{"formula": "wurtzite GaN", "sg": "P63mc", "case": "Cd on Ga's site next to Fe on Ga's site, charge -1, spin 5/2, about Cs symmetry, nucleus: Fe with 4 N at 1.90 to 1.99 Å, part of the defect and with the most spin", "xc": "PBEsol on HSE06 geometries", "remark": "transition-metal guests' couplings missed their lab check; the orbital term is left out, and may be large", "isotropic component of the ⁵⁷Fe A tensor [MHz]": -11.1, "anisotropic ⁵⁷Fe hyperfine coupling constant b (A∥ = a + 2b) [MHz]": -0.25}
{"formula": "β-gallium oxide", "sg": "C2/m, no. 12", "case": "Fe(Ga) defect, charge -1, spin 2, on the Ga site with 6 O at a mean 2.00 Å, about Cs symmetry, nucleus: Fe with 6 O at 2.01 to 2.22 Å, part of the defect and with the most spin", "xc": "PBEsol on HSE06 geometries", "remark": "transition-metal guests' couplings missed their lab check; the orbital term is left out, and may be large", "isotropic component of the ⁵⁷Fe A tensor [MHz]": -19.4, "anisotropic ⁵⁷Fe hyperfine coupling constant b (A∥ = a + 2b) [MHz]": 4.23}